Computed values

α-cristobalite SiO2(101) with 4.9 single silanols per nm², band of the torsion of OH bonded to Si (one mode per cell) at the reacting site after the step O-H* + Mo(NtBu)2(NMe2)2 → O-Mo(NtBu)2(NMe2)* + HNMe2, 1.6 nm² cell
functional: GGA-PBEsol
remark: not checked against measurements; the product may have lower forms; rough, from few k-points
IR intensity per cell summed over both in-plane directions: 2.4 km/mol

clean 2×1-reconstructed Si(001) surface, band of the rock of BH2 bonded to Si and Sn (one mode per cell) at the reacting site after the step BH3(g) → BH2* + H* (at the two atoms of one dimer (bare Si and bare Sn)), simulation cell of 2.4 nm²
functional: GGA-PBEsol
remark: not checked against measurements; the product may have lower forms; rough, from few k-points
IR intensity per cell summed over both in-plane directions: 28 km/mol